Calculated properties

| Formula | Case | Method | Remark | Result |
|---|---|---|---|---|
| gas-phase reaction GeMe3(nBu) → GeHMe3 + C4H8 | C4H8: 1-butene | CCSD(T)//PBE0-D3(BJ) | not checked against measurements | ΔH_298K for the reaction 107.9 kJ mol⁻¹ |
| gas-phase ligand exchange CuCl + SiH3N(CH3)2 → Cu(N(CH3)2) + SiH3Cl | - | PW6B95-D3(BJ)//ωB97X-D3(BJ) | not checked against measurements | 298 K reaction enthalpy 106.0 kJ mol⁻¹ |
| gas-phase reaction Sc(vinyl)3 → ScH(vinyl)2 + C2H2 | - | CCSD(T)//PBE0-D3(BJ) | not checked against measurements | ΔH_298K for the reaction 195.4 kJ mol⁻¹ |
| abstraction reaction MoCl₄ + SiH₃ → MoCl₃ + SiH₃Cl in the gas phase | - | ωB97M-V//ωB97X-D3(BJ) | this method missed its lab check on transition metals' reaction enthalpies | 298 K reaction enthalpy -140.9 kJ mol⁻¹; ΔG_r at 1 bar and 100 °C -143.5 kJ mol⁻¹; ΔG_r at 1 bar and 200 °C -144.3 kJ mol⁻¹; ΔG_r at 1 bar and 300 °C -145.0 kJ mol⁻¹; ΔG_r at 1 bar and 400 °C -145.7 kJ mol⁻¹ |
| the gas-phase ligand exchange TaBr5 + AlCl3 → TaBr4Cl + AlBrCl2 | - | CCSD(T)//ωB97X-D3(BJ) | not checked against measurements | 298 K reaction enthalpy 0.3 kJ mol⁻¹ |
| gas-phase reaction SiCl3(CH2CH2CH3) + Si(CH3)(OSiH3)3 → SiCl2(CH3)(CH2CH2CH3) + SiCl(OSiH3)3 | second reactant: a molecular model of a methyl; surface modeled: a low-k organosilicate | PBE0-D3(BJ)//ωB97X-D3(BJ) | not checked against measurements | 298 K reaction enthalpy -5.1 kJ mol⁻¹ |
| the gas-phase abstraction Pt(acac)2 + H → Pt(CH3C(O)CHC(CH2)O)(acac) + H2 | acac: acetylacetonate | PW6B95-D3(BJ)//ωB97X-D3(BJ) | the same calculation in ωB97M-V missed its lab check on transition metals' reaction enthalpies | 298 K reaction enthalpy -44.4 kJ mol⁻¹ |
| the gas-phase reaction AlH2I → AlHI + H | - | optB88-vdW//PBE0-D3(BJ) | not checked against measurements | ΔH_298K of reaction 333.0 kJ mol⁻¹ |
| the gas-phase reaction Al(N(CH3)2)2(MeCp) → Al(MeCp) + CH3N(CH3)N(CH3)CH3 | - | r²SCAN-D4//PBE0-D3(BJ) | not checked against measurements | ΔH_298K of reaction 280.0 kJ mol⁻¹ |
| the gas-phase reaction SiI3OCH(CH2N(CH3)2)(CH3) → CH3N(CH3)CH2CHCH2 + SiI3OH | - | r²SCAN-D4//PBE0-D3(BJ) | not checked against measurements | ΔH_298K of reaction 77.8 kJ mol⁻¹ |
| gas-phase reaction Zr(N(CH3)2)3Cp → ZrH(N(CH3)2)2Cp + CH3NCH2 | - | r²SCAN-D4//PBE0-D3(BJ) | not checked against measurements | ΔH_298K of reaction 183.6 kJ mol⁻¹ |
| the gas-phase reaction Sb(NMe2)3 + HF → SbF(NMe2)2 + HNMe2 | - | CCSD(T)//PBE0-D3(BJ) | not checked against measurements | ΔH_298K for the reaction -57.7 kJ mol⁻¹ |